DFT results

LiAlH4 (No. 18)
functional: r²SCAN
remark: the crystal is unstable
energy to give off H2: 0.09 eV per molecule